Calculated properties

Ir3Zn7 [C2/m, no. 12] by DFT (r2SCAN) -> imaginary dielectric function ε2 (interband only) at 3 eV 11, imaginary dielectric function ε2 (interband only) at 5 eV 11
SrC [C2/m, no. 12] by r2SCAN+rVV10 -> imaginary dielectric function ε2 (interband only) at 0.5 eV 18, imaginary dielectric function ε2 (interband only) at 0.75 eV 14, imaginary dielectric function ε2 (interband only) at 1 eV 5.7, imaginary dielectric function ε2 (interband only) at 1.25 eV 3.7, imaginary dielectric function ε2 (interband only) at 1.5 eV 3.2, imaginary dielectric function ε2 (interband only) at 2 eV 3.1